When AlGa2Ca2 (C2/m, No. 12) is calculated with DFT (r2SCAN), the V/N is 23.4 Å³ per atom.